Computed values

Q: What does LDA give for the neutral point defect Al(i) in ScAl2 in Cmmm (72-atom cell, Al-rich growth conditions) (remark: doubtful: it includes the strain energy of another functional's geometry)?
A: The formation energy is 2.09 eV.

Q: What does BEEF-vdW give for the neutral point defect Se(Cd) (site 1 of 2) in Cd3SnSe4 in P4/mmm (32-site supercell, all Δμ = 0 relative to the elemental phases) (remark: doubtful: it includes the strain energy of another functional's geometry)?
A: The formation energy is 1.90 eV.

Task: estimate the PBEsol result for the neutral point defect V(Pb) (site 1 of 4) in Pb6SeTe5 in Pmmm (24-site supercell, all Δμ = 0 relative to the elemental phases).
Answer: formation energy 2.11 eV

Task: estimate the SevenNet-l3i5 (machine-learned potential) result for a neutral Zn vacancy (site 1 of 2) in Cs2Zn3S4 in Ibam (36-atom cell, from the pure elements).
Answer: formation energy 2.36 eV

Task: estimate the SG4 result for a neutral F vacancy in CaRhAsF in P4/nmm (32-atom cell, from the pure elements) (remark: doubtful: it includes the strain energy of another functional's geometry).
Answer: formation energy 5.55 eV

Task: estimate the PBEsol result for the neutral point defect V(C) (next to 6 Zr) in ScZrSnC in P-3m1 (32-site supercell, all Δμ = 0 relative to the elemental phases).
Answer: formation energy 3.15 eV

Task: estimate the PBEsol result for a neutral Co vacancy (site 7 of 7) in V3Co13 in Amm2 (32-atom cell, V-rich) (remark: doubtful).
Answer: formation energy 2.02 eV

Q: What does PET-MAD-S 1.6 (machine-learned potential) give for a neutral Ga vacancy in Sc2CuGa2 in P4/mbm (30-atom cell, from the pure elements)?
A: The formation energy is 2.01 eV.

Q: What does r2SCAN give for the neutral point defect V(La) in BaLa2O4 in Cmcm (28-site supercell, all Δμ = 0 relative to the elemental phases)?
A: The formation energy is 12.30 eV.

Q: What does SevenNet-l3i5 (machine-learned potential) give for a neutral Ag-on-Y antisite in Y3Pd3Ag2 in P63/mcm (32-atom cell, from the pure elements)?
A: The formation energy is 1.57 eV.

Task: estimate the GAM result for a neutral H interstitial in Au2Bi3 in P63/mmc (30-atom cell, Au-rich) (remark: doubtful: it includes the strain energy of another functional's geometry).
Answer: formation energy 1.35 eV

Task: estimate the SevenNet-l3i5 (machine-learned potential) result for the neutral point defect V(Sb) (site 1 of 3) in Sr2AgCu3Sb4 in P-4m2 (30-site supercell, all Δμ = 0 relative to the elemental phases).
Answer: formation energy 0.50 eV

Q: What does GAM give for the neutral point defect Ga(P) (next to 1 Ga and 3 In) in InGa2P3 in Pmn21 (24-site supercell, all Δμ = 0 relative to the elemental phases)?
A: The formation energy is 2.44 eV.

Task: estimate the HSE06 result for the neutral point defect Nb(Ta) (site 1 of 3) in Ta5NbMo6 in Immm (24-site supercell, all Δμ = 0 relative to the elemental phases) (remark: doubtful: it includes the strain energy of another functional's geometry).
Answer: formation energy 0.13 eV

Task: estimate the SevenNet-0 (machine-learned potential) result for the neutral point defect V(Ag) in La2AgSi in P21/m (32-site supercell, all Δμ = 0 relative to the elemental phases).
Answer: formation energy 0.57 eV

Task: estimate the r²SCAN+rVV10 result for the neutral point defect H(i) in SrGe2O5 in P-1 (48-site supercell, all Δμ = 0 relative to the elemental phases).
Answer: formation energy 1.78 eV

Task: estimate the r²SCAN+D4 result for the neutral point defect H(i) in hexagonal LaH3O3 (28-site supercell, all Δμ = 0 relative to the elemental phases) (remark: doubtful: it includes the strain energy of another functional's geometry).
Answer: formation energy 2.01 eV

Task: estimate the rVV10 result for a neutral Ti vacancy in TiSnS2Se2 in P-3m1 (54-atom cell, from the pure elements).
Answer: formation energy 5.91 eV

Task: estimate the PBEsol result for a neutral V-on-Zr antisite in Zr2V3Pt in P63/mmc (36-atom cell, from the pure elements).
Answer: formation energy 1.13 eV

Q: What does rev-vdW-DF2 give for the neutral point defect V(Rh) in TiRhAs in P31m (27-site supercell, all Δμ = 0 relative to the elemental phases) (remark: doubtful: it includes the strain energy of another functional's geometry)?
A: The formation energy is 0.75 eV.

Task: estimate the SevenNet-l3i5+D3(BJ) (machine-learned potential) result for a neutral O vacancy (site 2 of 3) in BaPtAs2O8 in C2/m (36-atom cell, from the pure elements).
Answer: formation energy 1.97 eV

Q: What does r2SCAN give for the neutral point defect V(Rh) (next to 2 Al and 10 Rh) in Rh7Al in Fm-3m (32-atom cell, Al-rich growth conditions)?
A: The formation energy is 1.67 eV.

Q: What does r²SCAN+rVV10 give for the neutral point defect V(Se) (next to 2 Cd, 1 Hg and 1 Zn) in Cd3HgZn2Se6 in Cm (36-site supercell, all Δμ = 0 relative to the elemental phases) (remark: doubtful: it includes the strain energy of another functional's geometry)?
A: The formation energy is 2.10 eV.

Task: estimate the PET-OMat-S (machine-learned potential) result for the neutral point defect Sb(In) in InGa2P2Sb in Cm (36-site supercell, all Δμ = 0 relative to the elemental phases).
Answer: formation energy 1.65 eV